## Ge2PBr, sheet, -1% biaxial strain in its plane
PBEsol results
ionization potential: 5.27 eV

## Al3PAs2 (P3m1, No. 156), -0.5% biaxial strain in the (0001) plane
PET-MAD-S 1.6 (machine-learned potential) results
energy difference ΔE with respect to the unstrained lattice: 0.563 meV per atom
avg. in-plane stress (+ = tension): -0.823 GPa